Calculated properties

Calculations on the transition state of the gas-phase reaction CoCp(CO)2 + Si(OCH3)(OSiH3)3 → Co(CH3O)(CO)2 + Si(OSiH3)3(cyclo[CHCHCHCHCH]) (singlet path, step 1 of 2; second reactant: a molecular model of a methoxy group; surface modeled: silica) with ωB97X-D3(BJ) yield a Co-C bond length (bond that breaks during the reaction) of 2.07 Å, a cobalt-carbon bond order from Mayer analysis for the bond that the reaction breaks of 2.08, a Si-O bond length (bond that breaks during the reaction) of 1.70 Å, a silicon-oxygen bond order from Mayer analysis for the bond that the reaction breaks of 0.92, a r_Co–O (bond formed during the reaction) of 2.25 Å and a cobalt-oxygen bond order from Mayer analysis for the bond that the reaction forms of 0.14.
Calculations on the transition state of the gas-phase ligand exchange Co(CH2CHCH2)(CO)3 + SiH2I2 → CoI(CO)3 + SiH2ICH2CHCH2 (singlet path) with ωB97X-D3(BJ) yield a breaking cobalt–carbon bond distance of 2.25 Å, a Mayer bond order of the breaking Co–C bond of 0.80, a breaking silicon–iodine bond distance of 2.78 Å, a Mayer bond order of the breaking Si–I bond of 0.64, a Co-I distance (forming bond) of 3.41 Å and a Mayer bond order (MBO) of the Co–I bond being formed of 0.19.